[r2SCAN+rVV10] melt-quenched amorphous 56ZnO–30GeO₂–14WO₃ (mol%) (remark: a learned potential made the glass): mean Born effective charge of germanium = 3.40 e, mean Born effective charge of oxygen = -1.89 e, mean Born effective charge of tungsten = 5.06 e, mean Born effective charge of zinc = 2.24 e
[r2SCAN+rVV10] amorphous As26Se69S5 (remark: a learned potential made the glass): mean Born effective charge of arsenic = 1.76 e, mean Born effective charge of sulfur = -0.80 e, mean Born effective charge of selenium = -0.60 e